{"compound": "LaYPt4Sn2", "space_group": "P-6m2", "method": "r²SCAN", "real dielectric function ε1(633 nm)": -1.6, "Im(ε) at 633 nm": 9.3}
{"compound": "Cu6InGe", "space_group": "Pmm2", "method": "r²SCAN", "real dielectric function ε1(633 nm)": -5.7, "Im(ε) at 633 nm": 8.1}
{"compound": "LaPd2Bi", "space_group": "Pmmn", "method": "r²SCAN", "real dielectric function ε1(633 nm)": -0.92, "Im(ε) at 633 nm": 14}
{"compound": "Ti3GaC", "space_group": "Cmcm", "method": "r²SCAN", "real dielectric function ε1(633 nm)": 5.0, "Im(ε) at 633 nm": 19}
{"compound": "Ta6VAl", "space_group": "Pm-3", "method": "r²SCAN", "real dielectric function ε1(633 nm)": -4.8, "Im(ε) at 633 nm": 28}
{"compound": "Sc3AsTe2", "space_group": "C2/m", "method": "r²SCAN", "real dielectric function ε1(633 nm)": 5.1, "Im(ε) at 633 nm": 5.7}
{"compound": "SrPt2Al3", "space_group": "C2/m", "method": "r²SCAN", "real dielectric function ε1(633 nm)": -12, "Im(ε) at 633 nm": 13}
{"compound": "La3Cu4Si4", "space_group": "Immm", "method": "r²SCAN", "real dielectric function ε1(633 nm)": 9.1, "Im(ε) at 633 nm": 19}
{"compound": "MgPd2Si", "space_group": "Pnma", "method": "r²SCAN", "real dielectric function ε1(633 nm)": -4.6, "Im(ε) at 633 nm": 17}
{"compound": "InHf3N2", "space_group": "P6_3/mmc", "method": "r²SCAN", "real dielectric function ε1(633 nm)": -2.9, "Im(ε) at 633 nm": 29}
{"compound": "LaZrCu", "space_group": "Cmcm", "method": "r²SCAN", "real dielectric function ε1(633 nm)": -0.64, "Im(ε) at 633 nm": 22}
{"compound": "ScHf5P6", "space_group": "C2/m", "method": "r²SCAN", "real dielectric function ε1(633 nm)": 0.55, "Im(ε) at 633 nm": 7.5}